Simulation summary

Ga0.375Al0.625N/Al0.8125In0.1875N interface, (0001) orientation, at the in-plane lattice constant of GaN
functional: HSE06+SOC
remark: the electron barrier from the first layer into the second missed its lab check
computed band gap Eg of Al0.8125In0.1875N: 3.908 eV

ordered Mg0.5Zn0.5O (space group P3m1, #156), Zn vacancy
functional: HSE06 hybrid DFT
transition level ε(+2/0) measured from the VBM: 0.56 eV

lanthanum bismuth oxide (La3BiO3) (space group C2/m, #12)
functional: r2SCAN+SOC
remark: The undoped crystal's own electrons and holes change the coefficient by 10 μV/K or more up to 10¹⁸ per cm³ at 600 K and up to 10¹⁹ at 900 K, and the second set's often at heavier doping and lower temperature too. Those values hang on the gap, and on giving electrons and holes the same relaxation time. r2SCAN usually makes a gap too narrow
300 K thermoelectric power (TEP) without doping: 710 μV/K

VAu (space group C2/m)
functional: r2SCAN meta-GGA
Vzz(Au): 2.55 ×10²¹ V/m²
asymmetry parameter η of the Au EFG tensor: 0.13

intermetallic V6CrFe (space group C2/m, #12)
functional: r2SCAN+SOC
mL(Cr) with the spin axis along [0.83 0 1]: -0.012 μB
mL(Fe) with the spin axis along [0.83 0 1]: 0.037 μB
orbital moment μL of Fe for b-axis magnetisation: 0.038 μB

strontium yttrium iridium oxide (Sr3YIrO6) (space group R-3c, #167), 193Ir Mössbauer spectrum
functional: r2SCAN meta-GGA
iridium quadrupole splitting Δ: 0.84 mm/s
Vzz(Ir): 5.46 ×10²¹ V/m²
asymmetry parameter η of the Ir EFG tensor: 0.00

iridium vanadium oxide (IrV3O9) (space group C2/c, #15), Co-on-Ir substitution, at the chemical potential limit most favorable to the defect
functional: r2SCAN with HSE06 band edges
formation energy (charge 0, Fermi level at VBM): 0.65 eV

intermetallic Sr2Ir2In (space group Immm, #71), 193Ir Mössbauer spectrum
functional: r2SCAN meta-GGA
iridium quadrupole splitting Δ: -2.37 mm/s
Vzz(Ir): -14.3 ×10²¹ V/m²
asymmetry parameter η of the Ir EFG tensor: 0.67